When polar orthorhombic ZrO2 (space group 29) with cation-site Al at 6.25% and compensating O vacancies on 1.56% of the O sublattice (in-plane lattice fixed to the polar phase's (111) plane at -1% biaxial strain, most stable orientation of this phase, one Zr30Al2O63 special quasirandom structure) is calculated with PBEsol (remark: not checked against measurements; the best-oriented polar phase is strongly distorted), the short lattice constant of the pseudocubic cell is 5.026 angstrom, the middle pseudocubic lattice parameter is 5.037 angstrom and the pseudocubic long-axis length is 5.226 angstrom. When B3ClLa2 [#187] (crystal structure from r2SCAN) is calculated with r²SCAN+SOC, the average Fermi velocity is 2.41 ×10⁵ m/s. When In at the Σ5 (310)[001] symmetric tilt grain boundary in bcc Mo (substituting for Mo 1.2 Å from the boundary plane, one solute atom per 0.78 nm²) is calculated with r2SCAN (remark: this method missed its lab check), the impurity segregation energy with respect to the substitutional position in bulk Mo (negative = attractive) is -0.41 eV. When C replacing Si adjacent to Sn replacing Si (C_Si–Sn_Si) in alpha-quartz O2Si [#154] (charge +1, C1 symmetry, local vibrational mode: the 2nd highest of 2) is calculated with r2SCAN (remark: its lab check passed, but had no case like this), the wave number within the harmonic approximation is 1480 cm⁻¹ and the harmonic frequency with ¹³C substituted for ¹²C at the defect C atom is 1442 cm⁻¹. We ran r2SCAN on AlRu [#221] (fully relaxed (112)[11-1] shear deformation) (remark: run without spin, though a magnetic state lies lower at the highest stress) and found that its true (Cauchy) shear stress when sheared by 1.4% is 1.45 GPa, its true (Cauchy) shear stress when sheared by 3.5% is 3.65 GPa, its true (Cauchy) shear stress when sheared by 7% is 7.45 GPa, its true (Cauchy) shear stress when sheared by 10.5% is 11.3 GPa, its true (Cauchy) shear stress when sheared by 14% is 14.9 GPa and its true (Cauchy) shear stress when sheared by 17.5% is 18.0 GPa. When polar orthorhombic Hf0.5Zr0.5O2 (space group 29) with cation-site Nd at 18.8% and compensating O vacancies on 4.69% of the O sublattice (zero stress, one Hf13Zr13Nd6O61 special quasirandom structure (SQS)) is calculated with r²SCAN+rVV10 (remark: the polar phase is strongly distorted), the ρ is 7.923 g/cc and the effective frequency of the polar phonons is 268 cm⁻¹. We ran PBE0-D3(BJ)/SMD//B3LYP-D4 with 12 explicit outer waters on the aqueous equilibrium [Mn(OH)3(H2O)3] ⇌ [Mn(OH)4(H2O)2]⁻ + H⁺ (remark: the same calculation in ωB97M-V/SMD missed its lab check; the method's mean absolute error on like measurements is 2.2 log units) and found that its pK_a at 25 °C is 5.6. We ran LDA on the Ruddlesden–Popper (RP) compound Sr4Ti3O10 ((001) film at -0.5% biaxial strain, space group Cmce) (remark: not checked against measurements) and found that its total-energy difference (strained minus stress-free cell) is 10.2 meV per formula unit and its average in-plane stress (tensile positive) is -1.7 GPa. We ran TASK on r²SCAN+rVV10 geometries on a short-circuited Ru(0001)/Hf0.5Zr0.5O2(111)/Ru(0001) capacitor with a polar Pca2_1 film (6 cation planes thick, ordered alloy, hcp Ru strained to fit the film, abrupt single-domain model, polarization counted from cubic fluorite, with Si in place of all the outermost cations at its top interface) (remark: not checked against measurements; such voltages were far off in lab checks, mostly with the wrong sign) and found that its (φ_n^top − φ_n^bottom)/e at zero displacement field is 0.11 V. We ran r2SCAN on an O vacancy holding one H in amorphous InGaZnO4 of low density (5.24 g/cm³) (charge 0, with H bonded to Zn at 1.68 Å, Zn at 1.68 Å, and 2.87 Å from the nearest O) (remark: a learned potential made the glass) and found that its net atomic charge of H from Bader analysis is -0.40 e. We ran r²SCAN+rVV10 on TiN(111), with a full layer of O in the places of the next N, after adsorbing 9.7 F per nm² (A = 0.93 nm² per surface cell) (remark: a rebuilt layer, which a real surface needn't reach; from a provisional projection) and found that its mean F-Ti ICOHP for added F bonded to 2 Ti is -3.23 eV and its mean BO(F–Ti) by ICOBI, added F bonded to 2 Ti is 0.40. When a single Rh adatom at a B step (with a triangular microfacet), with Ag in every second site of its edge, of Rh(111) is calculated with transition-state theory on PBEsol (remark: the same calculation in r2SCAN+rVV10 missed its lab check on barriers; the adatom is metastable, as it's lower once it enters or rearranges the surface; the added element's arrangement is assumed), the single-path rate of adatom descent at the step via the hopping mechanism at 25 °C is 3.3e-13 s⁻¹, the single-path rate of adatom descent at the step via the hopping mechanism at 100 °C is 3.4e-08 s⁻¹, the single-path rate of adatom descent at the step via the hopping mechanism at 250 °C is 0.017 s⁻¹ and the single-path rate of adatom descent at the step via the hopping mechanism at 400 °C is 26 s⁻¹. We ran harmonic transition-state theory on RPBE//rev-vdW-DF2 on the reaction CCHCHC(CH)CHC* + O* → CCHCHC(C)CHC* + OH* on the Ru(0001) surface and found that its log10(k_f/s⁻¹) at 200 °C, per site at unit coverages is -2.5, its log10(k_f/s⁻¹) at 300 °C, per site at unit coverages is 0.3, its log10(k_f/s⁻¹) at 400 °C, per site at unit coverages is 2.2 and its base-10 logarithm of the per-site reverse rate constant in s⁻¹ at 300 °C and unit coverages is 4.1. We ran rev-vdW-DF2 with HSE06 band edges on Ti replacing Mg (Ti_Mg) in ordered Mg0.125Zn0.875Se [#216] (ordered compound, μ_i set to the pure elements) (remark: not checked against measurements) and found that its formation energy ΔE_f with the Fermi level at the center of the bandgap is 1.14 eV and its defect charge state q (E_F at midgap) is 1 e. We ran r²SCAN+rVV10 on B-doped wurtzite AlN with B on 4.17% of cation sites ((0001)-oriented film at +2% epitaxial strain, biaxial, one Al46B2N48 special quasirandom structure, uniform switching through the hexagonal layered (h-BN-type) phase) and found that its saddle-point volume per cation site is 18.66 Å^3, its lattice parameter ratio c/a of the transition-state structure is 1.387 and its theoretical band gap (at the transition state) is 3.93 eV. When an O atom (neighbours Ga at 1.80 Å (which has 4 O), Ga at 1.84 Å (4 O), Zn at 2.07 Å (4 O)) in amorphous indium gallium zinc oxide with an atomic ratio of In:Ga:Zn = 1:1:2 (pristine structure from quench run 2, 1 eV line broadening, absolute energy scale set by the measured peak of ZnO) is calculated with r²SCAN with half a core hole (remark: not checked against measurements; a learned potential made the glass), the O K-edge absorption intensity at the top of peak 1 of 2 (as a cross section) is 1.43 Mb and the O K-edge XAS intensity at the top of peak 2 of 2 (as a cross section) is 1.01 Mb.